- LaMg6Ga2 (space group P4/mmm): DFT-r2SCAN reflectance (450 nm) 73 %, reflectance (550 nm) 70 %, reflectance (633 nm) 70 %, reflectance (650 nm) 69 %
- C$_{38}$H$_{30}$N$_{2}$O$_{2}$ (space group #2): r²SCAN+rVV10 hole mass (at 14° from the normal to the ac plane) 5.2 m_e, hole mass (at 13° from [111]) 8.4 m_e, hole mass (at 32° from [11−1]) 44 m_e
- BaNiGa (space group C2/m): r²SCAN+rVV10 width of hyperbolic range 0.00 eV, mean interband ε2 from 800 to 2500 nm 33
- WCo$_{2}$B$_{4}$ (space group #71): DFT-r2SCAN reflectance (450 nm) 49 %, reflectance (550 nm) 56 %, reflectance (633 nm) 58 %, reflectance (650 nm) 59 %
- Zr$_{4}$InSn (space group #124): DFT-r2SCAN reflectance (450 nm) 44 %, reflectance (550 nm) 52 %, reflectance (633 nm) 51 %, reflectance (650 nm) 51 %
- BaPt$_{2}$Sb$_{2}$ (space group #11): DFT-r2SCAN interband ε2 (3 eV) 9.1, interband ε2 (5 eV) 8.2
- Y$_{8}$CO$_{4}$N$_{3}$ (space group #166): DFT-r2SCAN bulk modulus 158 GPa
- Y$_{3}$Zn$_{4}$Si$_{2}$ (space group #12): DFT-r2SCAN states at the Fermi level 0.40 per eV per atom
- La$_{8}$Mg$_{2}$Ag (space group #12): DFT-r2SCAN colour CIELAB (L*) 87, colour CIELAB (a*) -2, colour CIELAB (b*) 4, colour CIELAB (C*) 5
- C$_{4}$H$_{10}$N$_{8}$O$_{8}$ (space group #14): r²SCAN + SOC valence spin splitting 0.00 meV, valence spin splitting coefficient α 0.00 eV Å, conduction spin splitting 0.00 meV, conduction spin splitting coefficient α 0.00 eV Å
- Na2PbHfTe4 (space group P2/m): r²SCAN+rVV10 mean electron effective mass 0.49 m_e
- P2S7 (space group P-1): r²SCAN+rVV10 elastic constant (C44) 8.3 GPa, elastic constant (C55) 11.8 GPa, elastic constant (C66) 10.4 GPa, elastic constant (C14) -1.6 GPa, elastic constant (C15) -0.7 GPa, elastic constant (C16) 3.2 GPa